DFT results

Calculations on a (110)-oriented RhSbZn surface (space group F-43m) (12.8-Å-thick slab) with r²SCAN+D3(BJ) yield a workfunction of 4.6 eV. With r2SCAN, we obtain for a titanium dopant on a vanadium site (Ti_V) in V4W5 (space group I4/mmm) (x_Ti = 8.33%) a lattice constant a of 9.259 Å, a lattice constant c of 3.100 Å, a ⟨d⟩ from the doped site to its 8 NNs of 2.701 Å and a relative change in volume per atom of 0.818 %. With PBEsol, we obtain for a sulfur dopant on a carbon site (S_C) in CGe2Si (space group R3m) (x_S = 14.3%) a N(E) within ~0.4 eV of E_F of 0.202 states/eV per atom. With HSE06, we obtain for a (10-10)-oriented Ca2O3Sr surface (space group P-3m1) (6.0-Å-thick slab) an E_vac − E_VBM of 2.6 eV. With PBEsol, we obtain for a neutral Al vacancy (site 2 of 2) in Ag2Al (space group P-62m) (27-atom cell) (remark: doubtful) a N(E) within ~0.4 eV of E_F of 0.217 states/eV per atom. Calculations on a sulfur dopant on a selenium site (S_Se) (site 2 of 3) in Cu2Se3Te (space group Cc) (substituted fraction x = 1/18) with PBEsol yield a theoretical max. energy gap near E_F of 0.249 eV and a theoretical energy gap between occupied and unoccupied states of 0.249 eV. With PBEsol, we obtain for Mn substituting for Hf in cubic Hf3N4 (space group I-43d) (4.17% Mn) (remark: doubtful: the moment doesn't fit the electron count, so bands are partly filled on this k-mesh) a M_tot per cell of 3.222 μB and a max. atomic spin moment m_s of 2.866 μB. With PBEsol, we obtain for a boron dopant on a germanium site (B_Ge) in GeO5Sr3 (space group I4/mcm) (substituted fraction x = 1/4) a substitution energy E_sub of -0.2 eV. Calculations on a (11-20)-oriented Al2Cu3Pt2 surface (space group R3m) (4.1-Å-thick slab) with HSE06 yield a theoretical energy band gap of 0.0 eV. With PET-MAD-S 1.6 (machine-learned potential), we obtain for Br6CsGeSb (space group P312) an elastic tensor component C44 of 6.93 GPa, a Poisson's ratio from the Hill-averaged bulk and shear moduli of 0.352, a longitudinal acoustic velocity (polycrystalline average) of 2.509 km s⁻¹, a transverse wave speed c_T in a polycrystalline solid of 1.199 km s⁻¹ and an elastic-constant Debye temperature T_D of 116.0 K. Calculations on Cu3La3Ni (space group C2/m) with HSE12s yield a theoretical energy band gap of 0.0 eV. Calculations on a (110)-oriented Cu8Ti surface (space group I4/mmm) (10.9-Å-thick slab) with LDA yield a theoretical energy band gap of 0.0 eV. With SG4, we obtain for Bi2FInO4 (space group C2/m) an orientationally averaged effective hole mass (harmonic average) of 1.563 m₀. Calculations on a neutral O vacancy in La5B2N4O2 (space group P-1) (26-atom cell, from the pure elements) with HSE06 (remark: doubtful: it includes the strain energy of another functional's geometry) yield a formation energy of 6.1 eV. With LDA, we obtain for Pt5Se8Te2 (space group P3m1) a N(E) within ~0.4 eV of E_F of 0.335 states/eV per atom. Calculations on a cadmium dopant on a palladium site (Cd_Pd) (site 4 of 4) in Bi2Pd9Zn (space group P4/mmm) (x_Cd = 11.1%) with HSE06 yield a N(E) within ~0.4 eV of E_F of 0.369 states/eV per atom.